Simulation summary

[SevenNet-0 (machine-learned potential)] B2 HfIr: volume = 17.7 Å³ per atom